First-principles data

GaAl6Sb7 (I-4m2) / PET-OMat-S (machine-learned potential) / V/N: 30.2 Å^3/atom
NbVAu2 (P4/mmm) / vdW-DF-C09 / V/N: 16.0 Å^3/atom